Relaxed structures from a DFT study of these cases:
- Mo(CO)6 adsorbed on a full inhibitor layer of pivalic acid (bound by tBuCOOH → C5H9O2* + ½ H2; 3.9 per nm²) on bare TiN(100)
- the reaction [C5H9O2]* + Mo(CO)6 → [C5H9O2]Mo(CO)5* + CO at a full inhibitor layer of pivalic acid (bound by tBuCOOH → C5H9O2* + ½ H2; 3.9 per nm²) on bare TiN(100)
- the reaction Mo(CO)6 → Mo(CO)5* + CO* at a full inhibitor layer of pivalic acid (bound by tBuCOOH → C5H9O2* + ½ H2; 3.9 per nm²) on bare TiN(100)
- Mo(CO)6 adsorbed on a full inhibitor layer of pivalic acid (bound by tBuCOOH → C5H9O2* + ½ H2; 3.9 per nm²), less one molecule per cell, on bare TiN(100)
- the reaction Mo(CO)6 → Mo(CO)5* + CO* at a full inhibitor layer of pivalic acid (bound by tBuCOOH → C5H9O2* + ½ H2; 3.9 per nm²), less one molecule per cell, on bare TiN(100)
- the reaction [C5H9O2]* + Mo(CO)6 → [C5H9O2]Mo(CO)5* + CO at a full inhibitor layer of pivalic acid (bound by tBuCOOH → C5H9O2* + ½ H2; 3.9 per nm²), less one molecule per cell, on bare TiN(100)

They can include metastable forms and reference structures, such as a clean host or a free molecule. Learned potentials proposed many of the starting structures, and made any amorphous part.

A slab (C30H54N80O12Ti80), relaxed in r2SCAN+rVV10 with the first 80 atoms held:
256
Lattice="13.3585 0 0 0 13.3585 0 0 0 25" pbc="T T F"
N 0 0 6
N 6.679 0 6
Ti 4.676 0.668 6
Ti 11.355 0.668 6
N 2.672 1.336 6
N 9.351 1.336 6
Ti 0.668 2.004 6
Ti 7.347 2.004 6
N 5.343 2.672 6
N 12.023 2.672 6
Ti 3.34 3.34 6
Ti 10.019 3.34 6
N 1.336 4.008 6
N 8.015 4.008 6
Ti 6.011 4.676 6
Ti 12.691 4.676 6
N 4.008 5.343 6
N 10.687 5.343 6
Ti 2.004 6.011 6
Ti 8.683 6.011 6
N 0 6.679 6
N 6.679 6.679 6
Ti 4.676 7.347 6
Ti 11.355 7.347 6
N 2.672 8.015 6
N 9.351 8.015 6
Ti 0.668 8.683 6
Ti 7.347 8.683 6
N 5.343 9.351 6
N 12.023 9.351 6
Ti 3.34 10.019 6
Ti 10.019 10.019 6
N 1.336 10.687 6
N 8.015 10.687 6
Ti 6.011 11.355 6
Ti 12.691 11.355 6
N 4.008 12.023 6
N 10.687 12.023 6
Ti 2.004 12.691 6
Ti 8.683 12.691 6
Ti 0 0 8.112
Ti 6.679 0 8.112
N 4.676 0.668 8.112
N 11.355 0.668 8.112
Ti 2.672 1.336 8.112
Ti 9.351 1.336 8.112
N 0.668 2.004 8.112
N 7.347 2.004 8.112
Ti 5.343 2.672 8.112
Ti 12.023 2.672 8.112
N 3.34 3.34 8.112
N 10.019 3.34 8.112
Ti 1.336 4.008 8.112
Ti 8.015 4.008 8.112
N 6.011 4.676 8.112
N 12.691 4.676 8.112
Ti 4.008 5.343 8.112
Ti 10.687 5.343 8.112
N 2.004 6.011 8.112
N 8.683 6.011 8.112
Ti 0 6.679 8.112
Ti 6.679 6.679 8.112
N 4.676 7.347 8.112
N 11.355 7.347 8.112
Ti 2.672 8.015 8.112
Ti 9.351 8.015 8.112
N 0.668 8.683 8.112
N 7.347 8.683 8.112
Ti 5.343 9.351 8.112
Ti 12.023 9.351 8.112
N 3.34 10.019 8.112
N 10.019 10.019 8.112
Ti 1.336 10.687 8.112
Ti 8.015 10.687 8.112
N 6.011 11.355 8.112
N 12.691 11.355 8.112
Ti 4.008 12.023 8.112
Ti 10.687 12.023 8.112
N 2.004 12.691 8.112
N 8.683 12.691 8.112
N -0.001 -0.001 10.231
Ti 4.686 0.68 10.232
Ti 11.335 0.663 10.217
Ti 0.693 2.003 10.217
N 12.021 2.67 10.23
Ti 3.36 3.309 10.217
Ti 9.996 3.35 10.228
N 1.338 4.008 10.233
Ti 12.664 4.678 10.218
N 4.014 5.337 10.232
Ti 2.001 6.009 10.218
Ti 8.671 5.996 10.237
N 13.357 6.683 10.235
Ti 4.702 7.355 10.2
Ti 11.356 7.352 10.22
N 2.668 8.012 10.229
N 9.349 8.02 10.244
Ti 0.65 8.709 10.214
Ti 7.335 8.688 10.222
Ti 3.331 10.013 10.23
Ti 10.029 10.048 10.234
N 8.021 10.687 10.249
Ti 6.023 11.345 10.223
Ti 12.691 11.341 10.223
N 4.011 12.02 10.243
Ti 2.007 12.686 10.231
Ti 8.679 12.695 10.219
N 6.68 0 10.269
N 2.68 1.325 10.252
N 9.344 1.341 10.262
Ti 7.346 2.009 10.26
N 5.354 2.67 10.278
N 8.012 4.005 10.284
Ti 6.032 4.662 10.25
N 10.679 5.349 10.251
N 6.683 6.676 10.265
N 5.338 9.355 10.25
N 12.014 9.353 10.252
N 1.336 10.69 10.267
N 10.689 12.029 10.265
Ti 0.026 0.001 12.211
Ti 12.036 2.677 12.225
Ti 1.333 4.012 12.216
Ti 4.001 5.336 12.21
Ti 13.353 6.673 12.222
Ti 2.665 8.006 12.211
Ti 9.358 8.026 12.228
Ti 3.985 12.007 12.23
N 4.689 0.63 12.31
N 11.394 0.694 12.265
N 10.036 3.327 12.296
N 3.323 3.363 12.307
N 8.67 6.053 12.319
N 4.64 7.334 12.261
N 11.357 7.351 12.346
N 0.679 8.652 12.303
N 7.365 8.694 12.312
N 5.983 11.33 12.297
N 12.686 11.385 12.301
N 8.696 12.694 12.259
Ti 2.678 1.337 12.367
Ti 9.337 1.341 12.372
N 0.676 2.008 12.35
N 7.35 1.998 12.406
Ti 5.344 2.653 12.41
Ti 8.028 4.031 12.426
N 6 4.68 12.379
N 12.7 4.675 12.373
Ti 10.699 5.345 12.361
N 2.001 6.007 12.37
Ti 6.666 6.703 12.374
Ti 5.345 9.356 12.35
Ti 12.019 9.363 12.366
N 3.324 10.008 12.361
N 10.024 10.029 12.373
Ti 1.316 10.669 12.396
Ti 8.031 10.68 12.352
Ti 10.695 12.048 12.378
N 2.002 12.682 12.376
Ti 6.684 13.331 12.392
O 9.64 1.125 14.386
O 2.949 1.467 14.394
O 10.444 5.251 14.369
O 6.256 6.978 14.426
O 5.312 9.012 14.397
O 12.304 9.457 14.376
O 7.888 10.944 14.352
O 6.826 12.919 14.408
H 12.843 1.961 14.476
O 4.934 2.514 14.46
O 8.409 4.317 14.491
O 0.95 10.463 14.476
O 10.819 12.582 14.463
H 11.347 2.938 14.771
H 3.615 6.087 14.759
C 10.561 0.394 14.86
H 2.843 7.695 14.852
C 5.503 7.872 14.908
C 3.901 2.038 15.008
C 9.39 4.921 15.001
C 13.297 9.922 15.011
C 7.297 11.879 14.958
C 12.103 2.285 15.219
C 3.365 6.917 15.425
H 13.152 13.099 15.599
H 8.029 7.05 15.808
H 9.759 7.44 15.766
C 11.457 1.071 15.912
H 12.653 2.88 15.953
H 1.884 3.386 16.07
H 3.361 4.367 16.14
C 4.621 7.488 16.101
H 2.672 6.537 16.176
H 12.956 7.59 16.167
H 5.519 5.541 16.349
C 8.979 6.911 16.321
H 3.773 9.464 16.326
H 5.021 11.273 16.269
C 12.544 0.142 16.415
C 9.333 5.416 16.447
H 7.033 9.576 16.428
H 5.379 12.992 16.432
C 3.695 2.253 16.509
H 1.275 8.054 16.522
C 13.24 9.721 16.526
C 7.132 11.745 16.465
H 1.972 0.946 16.6
C 2.836 3.526 16.589
H 11.461 5.836 16.553
H 11.376 10.871 16.598
H 7.784 0.451 16.709
H 9.779 2.168 16.73
H 7.324 4.676 16.72
H 11.156 9.136 16.696
H 8.643 10.213 16.738
H 5.582 3.289 16.762
C 0.233 8.244 16.768
C 5.657 11.999 16.777
C 4.221 8.689 16.946
H 1.899 10.42 16.883
C 7.582 10.367 16.94
H 9.057 12.595 16.914
C 5.268 6.41 16.955
C 11.801 9.956 17.01
H 12.114 12.662 16.957
H 3.468 0.16 17.092
H 13.201 0.683 17.1
C 2.911 1.096 17.129
C 10.618 1.572 17.087
C 10.701 5.301 17.121
H 0.681 11.656 17.143
C 8.007 12.82 17.111
H 5.646 1.59 17.205
C 5.02 2.482 17.228
H 11.012 4.262 17.218
C 8.271 4.678 17.25
H 8.911 7.356 17.318
C 0.893 10.597 17.259
H 8.554 3.64 17.429
H 6.184 6.776 17.42
H 5.079 9.115 17.465
H 2.63 3.769 17.635
H 10.233 0.747 17.684
H 11.242 2.187 17.739
H 4.583 6.098 17.748
H 3.49 8.38 17.698
H 0.079 8 17.823
H 5.475 11.93 17.853
H 7.415 10.275 18.017
H 10.645 5.732 18.123
H 11.785 10.012 18.102
H 2.696 1.322 18.176
H 8.133 5.162 18.221
H 7.858 12.829 18.194
H 4.833 2.741 18.274
H 0.876 10.358 18.326
